β-silicon nitride, B at the Si position, charge 0, spin 1/2, about Cs symmetry, nucleus: N with 1 B at 1.58 Å and 2 Si at 1.73 Å, 2.64 Å from the atom with the most spin, mean of 2 alike / DD-PBE0 on HSE06 geometries / isotropic hyperfine parameter A_iso of ¹⁴N 2.19 MHz / axial part b of the ¹⁴N hyperfine interaction (A∥ = a_iso + 2b) 1.28 MHz / ¹⁴N nuclear quadrupole coupling constant -2.60 MHz / atomic spin population (Voronoi partitioning) 0.019 electrons